Computed values

Ag7Cu2(100) surface (space group P-1), 9.6-Å-thick slab by MEAM (force field) (remark: doubtful: a label or description may not fit the structure that was computed) -> E_surf 1.0 J/m²
ordered LiMg0.5Cd0.5Bi (space group P-4m2) by r²SCAN -> lattice parameter a 4.823 Å, c-axis length 6.807 Å
Ti6In2N (space group P4/mmm), Sn substitutional on Ti (14-fold site), 4.17% Sn substitution by r2SCAN+SOC -> D(E) averaged from about 0.4 eV below to about 0.4 eV above EF 1.100 states/eV per atom
Ge7Sb (space group R3m) by GGA-PBEsol (remark: doubtful: the cell and its end members may not have kept one structure) -> mixing energy relative to Sb and Ge in the R-3m structure 40.17 meV per atom
Mo3ReS6Se2 (space group Pmm2), neutral Mo vacancy (next to 2 S and 4 Se), 24-atom cell by vdW-DF -> D(E) averaged from about 0.4 eV below to about 0.4 eV above EF 0.583 states/eV per atom
KNaZnSe2 (space group C2/c), (001) surface, 10.8 Å film by GGA-PBEsol -> ionization potential 4.6 eV
Pt8Ni (space group I4/mmm), (001) surface, 7.7 Å film by r²SCAN -> D(E) averaged from about 0.2 eV below to about 0.2 eV above EF 1.215 states/eV per atom, spin polarisation in the vicinity of the Fermi level -18.98 %, maximum local spin moment 1.191 Bohr magnetons
MnHfF6(10-10) surface (space group R-3), 6.7-Å-thick slab by r²SCAN -> maximum local spin moment 4.445 Bohr magnetons
Sc2Cu2Sn(110) surface (space group Cmmm), 15.8-Å-thick slab by r2SCAN+SOC -> E_surf 1.6 J/m²
LaGa2SiGe (space group P3m1) by r²SCAN -> calculated density 5.646 g/cc, ⟨dNN⟩ 2.640 Å, average bond length from Ge to its 4 closest atoms 2.571 Å, average bond length from Si to its 4 closest atoms 2.528 Å
Hf9TiIn2 (space group P4/mmm), neutral Ti-on-In antisite, 24-atom cell by HISS -> D(E) averaged from about 0.4 eV below to about 0.4 eV above EF 0.838 states/eV per atom
Zn3SbI3 (space group Pm) by HSE -> computed max. energy gap near EF 1.842 eV, computed energy gap between occupied and unoccupied states 1.842 eV
Hf2GaC (space group R3m), Sn substituting for Ga, 1 in 7 by DFT-LDA -> D(E) averaged from about 0.4 eV below to about 0.4 eV above EF 0.339 states/eV per atom
MoCoNi (space group P3m1) by EAM (force field) -> lowest Γ-point phonon frequency excluding acoustic modes (imaginary reported as negative) 71.90 cm^-1
ordered Cd0.2Hg0.2Zn0.6Te (space group Cm) by Stillinger-Weber (force field) -> lowest Γ-point phonon frequency excluding acoustic modes (imaginary reported as negative) 39.20 cm^-1
ZrO2 (space group Pnma) by revPBE0 -> computed electronic band gap 6.5 eV [measured: ZrO2 (phase not stated): band gap = 5.8 eV (indirect)]
Zr2ZnN (space group R-3m) by GGA-PBEsol -> D(E) averaged from about 0.2 eV below to about 0.2 eV above EF 0.587 states/eV per atom, ⟨vF⟩ 3.400 10⁵ m/s, shear modulus (VRH average) 59.09 GPa, E_VRH 154.7 GPa, stiffness matrix element C11 268.1 GPa, stiffness matrix element C12 66.06 GPa
CaLaNiCu(010) surface (space group Amm2), 5.9-Å-thick slab by vdW-DF-cx (remark: doubtful: it includes the strain energy of another functional's geometry) -> E_surf 1.4 J/m²
Mg4GaSn5 (space group P4/mmm) by HISS -> D(E) averaged from about 0.2 eV below to about 0.2 eV above EF 0.367 states/eV per atom
Nb5WC2N4 (space group P3m1), B substitutional on N (site 4 of 4), substitution level 1/16 by r2SCAN+SOC -> D(E) averaged from about 0.4 eV below to about 0.4 eV above EF 0.338 states/eV per atom
L12 TaRh3 (space group Pm-3m) by HSE -> D(E) averaged from about 0.4 eV below to about 0.4 eV above EF 0.376 states/eV per atom
SbTe (space group P-3m1), Re substitutional on Sb (site 2 of 3), substitution level 1/18 by optPBE-vdW -> substitution energy 1.9 eV
Cr4Ga (space group I4/m) by SevenNet-l3i5 (machine-learned potential) -> V/N 12 Å3/atom
SrAg3Ga(100) surface (space group I4mm), 7.0-Å-thick slab by MS-B86bl (remark: doubtful: it includes the strain energy of another functional's geometry) -> E_surf 0.7 J/m²